When an In$_{Si}$ center (next to 1 Hf, 2 Si, 4 Ti and 2 Zr) in HfSi$_{4}$Ti$_{2}$Zr (P$\bar{1}$, no. 2) (1-in-16 replacement) is calculated with r2SCAN, the cell parameter a is 5.173 Å, the unit-cell edge length b is 6.803 Å, the c lattice constant is 7.470 Å, the mean distance between the dopant and its 9 nearest neighbours is 2.774 Å and the change in average atomic volume is 2.060 %.
We ran PBE on a Zn$_{Ga}$ center (site 2 of 2) in AlGa$_{2}$O$_{6}$Sc (R3, no. 146) (1-in-8 replacement) and found that its cell parameter a is 5.083 Å, its c lattice constant is 13.71 Å, its mean distance between the dopant and its 6 nearest neighbours is 2.094 Å and its change in average atomic volume is 0.396 %.